Computed values

Within DFT-r2SCAN, an O vacancy holding two H (charge +1; as two H on metals; the missing O was bonded to 2 Ga and 2 Zn; nearest metals Ga at 1.8 Å, Zn at 2.1 Å, Ga at 2.7 Å, Zn at 3.0 Å and Zn at 3.6 Å) in low-density a-InGaZnO4 (ρ = 5.24 g/cm³) (remark: not checked against measurements; a learned potential made the glass; the structure isn't a minimum in HSE06; this form is never the stable one in HSE06) is found to have an In, Ga and H hyperfine-induced ESR width (SD of the full spectrum about its centre) of 16.1 mT, a root-mean-square width of the entire electron spin resonance spectrum arising from indium, gallium and hydrogen hyperfine interactions (neglecting the nucleus that broadens it most) of 6.9 mT and a spin delocalization (participation ratio, fraction of the ~170-atom cell) of 0.036.